{"compound": "Ta2N", "space_group": "P-31m", "system": "ε_[1-100] = -2.4%, uniaxial", "method": "HSE06", "density of electronic states g(E) within roughly 0.2 eV on either side of the Fermi level [states/eV per atom]": 0.274, "uniaxial stress (tension positive) [GPa]": -9.518}
{"compound": "ZnCd5S3Se3", "space_group": "P3m1", "system": "(10-10)-plane biaxial strain: -0.75%", "method": "Stillinger-Weber (force field)", "strain energy per atom [meV per atom]": 1.111, "⟨σ∥⟩ (tension positive) [GPa]": -0.944}
{"compound": "C4H4Cl2", "space_group": "P-1", "system": "under an applied pressure of 3 GPa", "method": "HSE06+D3", "theoretical VBM–CBM gap [eV]": 3.26}
{"compound": "Pd3S", "space_group": "Cmcm", "system": "ε_[100] = +3%, uniaxial", "method": "PBEsol", "density of electronic states g(E) within roughly 0.2 eV on either side of the Fermi level [states/eV per atom]": 0.420, "strain energy per atom [meV per atom]": 4.451, "uniaxial stress (tension positive) [GPa]": 2.835}